Simulation summary

Calculations on the (100) surface of ZrCoPt2 [I4/mmm] (5.8 Å film) with DFT (PBEsol) yield a magnetic moment per atom of 0.33 μB/atom. Calculations on a Va$_\text{O}^{×}$ center (4-fold site) in Hg$_2$Sb$_2$O$_7$ pyrochlore (cell size N$_{atoms}$ = 44) with DFT (PBEsol) yield a density of states within about 0.4 eV of the Fermi energy of 0.022 states/eV per atom. With r2SCAN0, we obtain for Ca substituting for Sr (site 2 of 2) in Sr8AuAs5 [I-4] (1 in 16) a calculated max. energy gap near E$_F$ of 2.313 eV and a calculated occupied-unoccupied gap of 2.313 eV. With mBEEF, we obtain for a (001) film of Hf$_4$VC$_5$ (parent-cubic {100} orientation, thickness of about 11 Å, with replacement of the outermost carbon by germanium) a work function of 4.39 eV. Calculations on Li$_5$AlS$_4$ [P2$_1$/m, No. 11] with r2SCAN meta-GGA yield an a-axis length of 6.228 Å, a lattice parameter b of 7.789 Å and a unit cell dimension c of 6.864 Å. With DFT (PBEsol), we obtain for a neutral I vacancy (site 1 of 2) in CsAuI4O12 [C2] (36-atom cell) a net spin magnetisation per cell of 1 Bohr magnetons and a highest spin moment of any atom of 0.411 Bohr magnetons. With MACE-MPA-0+D3(BJ) (machine-learned potential), we obtain for RbTl$_2$Tb$_3$S$_6$ [C2/m, No. 12] a Debye temperature (elastic) of 232.2 K. With r2SCAN meta-GGA, we obtain for Pd substituting for Ru in Ca2Ru2O7 [I41/amd] (1 in 8) a density of states within about 0.4 eV of the Fermi energy of 0.628 states/eV per atom.